Formula	Space group	Case	Method	Remark	Volume [Å³ per atom]
Ba2HfRuO6	P4/mmm	-1.6% biaxial strain in the (001) plane	GGA-PBEsol	not the ground state; doubtful	13.2
trigonal ordered Ga0.5Al0.5N	P3m1	-1.6% biaxial strain in the (0001) plane	GGA-PBEsol	-	10.7